Calculated properties

* InGaZnO4 in P2/m, Li on Zn's site next to Si on Ga's site, with its cations ordered, in its lowest form at each charge: HSE (remark: not checked against measurements) Ω_rel for q = +1 with E_F at the valence-band maximum -0.9 Å³, V_rel (q = +1, E_F = CBM) 2.8 Å³
* rock-salt tantalum carbide, Ta-site Ga (GaTa): r²SCAN (remark: not checked against measurements) relaxation volume ΔV_rel -0.7 Å³, slope of the defect formation energy versus biaxial strain in the (001) plane (tensile positive) 26 meV/%, strain derivative of the defect formation energy under uniaxial tension along [100] 11 meV/%
* Pd-Al compound PdAl in P213, cubic, interstitial Al (Al_{i}): r²SCAN (remark: another form has nearly the same energy) defect relaxation volume (216-site supercell) 22.5 Å³, separation between the defect atom and its nearest Al neighbour 2.37 Å
* fcc platinum, Mo on a lattice site (MoPt): RPBE (remark: the same calculation in PBEsol missed its lab check) relaxation volume ΔV_rel -0.6 Å³, slope of the defect formation energy versus biaxial strain in the (111) plane (tensile positive) 7 meV/%, strain derivative of the defect formation energy under uniaxial tension along [100] 2 meV/%
* α-cobalt, Zn–vacancy defect pair (ZnCo–VCo), at the energy minimum of the migration path: RPBE (remark: a rival form or path lies close; this method missed its lab check) relaxation volume ΔV_rel -0.6 Å³
* ferroelectric orthorhombic hafnium oxide, H–O defect pair (H_{i}–O_{i}), most favourable atomic arrangement for each defect charge: HSE (remark: not checked against measurements) Ω_rel for q = +1 with E_F at the valence-band maximum 8.7 Å³, V_rel (q = +1, E_F = CBM) 10.1 Å³, ∂E^f/∂ε_biax, (001) plane, tensile ε > 0, q = +1, E_F = VBM -86 meV/%, strain derivative of the defect formation energy under uniaxial tension along [100], charge state +1, Fermi level at the VBM -54 meV/%
* zincite (zinc oxide), Cu–vacancy defect pair (CuZn–VO), most favourable atomic arrangement for each defect charge: HSE (remark: not checked against measurements) Ω_rel for q = +2 with E_F at the valence-band maximum 13.4 Å³, V_rel (q = +2, E_F = CBM) 18.6 Å³, ∂E^f/∂ε_biax, (001) plane, tensile ε > 0, q = +2, E_F = VBM -210 meV/%, rate of change of the formation energy with uniaxial-stress tensile strain along [100], q = +2, Fermi energy at the valence band edge, lowest value over orientations -71 meV/%, max. dE_f/dε over orientations (uniaxial stress ∥ [100], tensile ε > 0, q = +2, E_F = E_VBM) -53 meV/%
* alpha-Al2O3 in R-3c, Si on Al's site next to a vacancy of O, in its lowest form at each charge: DD-r²SCAN (remark: not checked against measurements) Ω_rel for q = -1 with E_F at the valence-band maximum 7.2 Å³, V_rel (q = -1, E_F = CBM) -0.8 Å³, ∂E^f/∂ε_biax, (001) plane, tensile ε > 0, q = -1, E_F = VBM -253 meV/%, rate of change of the formation energy with uniaxial-stress tensile strain along [100], q = -1, Fermi energy at the valence band edge, lowest value over orientations -228 meV/%, max. dE_f/dε over orientations (uniaxial stress ∥ [100], tensile ε > 0, q = -1, E_F = E_VBM) 42 meV/%
* wurtzite aluminum nitride, B–vacancy defect pair (BAl–VN), most favourable atomic arrangement for each defect charge: DD-r²SCAN (remark: not checked against measurements) Ω_rel for q = +1 with E_F at the valence-band maximum -8.3 Å³, V_rel (q = +1, E_F = CBM) -1.3 Å³, ∂E^f/∂ε_biax, (001) plane, tensile ε > 0, q = +1, E_F = VBM 221 meV/%, rate of change of the formation energy with uniaxial-stress tensile strain along [100], q = +1, Fermi energy at the valence band edge, lowest value over orientations 36 meV/%, max. dE_f/dε over orientations (uniaxial stress ∥ [100], tensile ε > 0, q = +1, E_F = E_VBM) 164 meV/%
* wurtzite gallium nitride, interstitial Co atom (Co_{i}), most favourable atomic arrangement for each defect charge: r²SCAN (remark: not checked against measurements) Ω_rel for q = +1 with E_F at the valence-band maximum 10.1 Å³, V_rel (q = +1, E_F = CBM) 15.9 Å³, ∂E^f/∂ε_biax, (001) plane, tensile ε > 0, q = +1, E_F = VBM -260 meV/%, strain derivative of the defect formation energy under uniaxial tension along [100], charge state +1, Fermi level at the VBM -88 meV/%
* zinc-blende Si0.5Ge0.5, interstitial Li atom (Li_{i}), alloy with ordered site occupancies, in the most stable geometry found along its diffusion pathway: HSE (remark: a rival form or path lies close; not checked against measurements) Ω_rel for q = +1 with E_F at the valence-band maximum 7.2 Å³, V_rel (q = +1, E_F = CBM) 4.3 Å³
* c-silicon, Y on a lattice site (YSi), most favourable atomic arrangement for each defect charge: HSEsol Ω_rel for q = -1 with E_F at the valence-band maximum 8.1 Å³, V_rel (q = -1, E_F = CBM) 10.8 Å³, ∂E^f/∂ε_biax, (001) plane, tensile ε > 0, q = -1, E_F = VBM -63 meV/%, rate of change of the formation energy with uniaxial-stress tensile strain along [110], q = -1, Fermi energy at the valence band edge, lowest value over orientations -36 meV/%, max. dE_f/dε over orientations (uniaxial stress ∥ [110], tensile ε > 0, q = -1, E_F = E_VBM) -22 meV/%
* zinc-blende gallium arsenide, As–H defect pair (As_{Ga}–H_{i}), most favourable atomic arrangement for each defect charge: r²SCAN Ω_rel for q = +1 with E_F at the valence-band maximum 12.8 Å³, V_rel (q = +1, E_F = CBM) 30.5 Å³, ∂E^f/∂ε_biax, (001) plane, tensile ε > 0, q = +1, E_F = VBM -66 meV/%, rate of change of the formation energy with uniaxial-stress tensile strain along [110], q = +1, Fermi energy at the valence band edge, lowest value over orientations -58 meV/%, max. dE_f/dε over orientations (uniaxial stress ∥ [110], tensile ε > 0, q = +1, E_F = E_VBM) -7 meV/%
* θ-copper dialuminide, Cu-site Cr (CrCu): GGA-PBEsol (remark: not checked against measurements) relaxation volume ΔV_rel 2.1 Å³, local magnetic moment on the solute atom 1.5 μ_B, difference in total spin moment between the defective and perfect supercells, M(defect) − M(perfect) 1.8 μ_B, slope of the defect formation energy versus biaxial strain in the (001) plane (tensile positive) -45 meV/%, strain derivative of the defect formation energy under uniaxial tension along [100] -15 meV/%
* alpha-aluminum, Mo on a lattice site (MoAl): r²SCAN (remark: the same calculation in PBEsol missed its lab check) relaxation volume ΔV_rel -2.8 Å³, slope of the defect formation energy versus biaxial strain in the (111) plane (tensile positive) 19 meV/%, strain derivative of the defect formation energy under uniaxial tension along [100] 6 meV/%
* carbon (C) in Fd-3m, cubic, N–O defect pair (NC–OC), most favourable atomic arrangement for each defect charge: DD-r²SCAN Ω_rel at q = 0 3.7 Å³, lowest (most negative or least positive) strain derivative of the formation energy among defect orientations, (001) biaxial tension, q = 0 -262 meV/%, biaxial strain coefficient of the defect formation energy ((001) plane, tensile positive), highest value over all orientations, charge state 0 -54 meV/%, strain derivative of the defect formation energy for uniaxial stress along [110] (tensile strain positive), charge state 0, minimum over defect orientations -171 meV/%, strain derivative of the defect formation energy for uniaxial stress along [110] (tensile strain positive), charge state 0, maximum over defect orientations 107 meV/%